Computed values

Within HSE06 ΔSCF on r2SCAN+rVV10 geometries, a surface Al atom (bonded to 5 O, and to O of the adsorbate; 2.0 Å below the adsorbate-free surface's top heavy atom) beside intact adsorbed hexafluoroacetylacetone (enol) on amorphous Al2O3 with a surface OH density of 7.2 nm⁻² (0.90 nm⁻² coverage) (remark: its lab check passed, but had no case like this; one small patch, and a learned potential made the glass; the surface is metastable, as it has a lower form) is found to have a binding energy offset of the aluminum 2p3/2 photoemission peak from the substrate's own peak of 0.77 eV.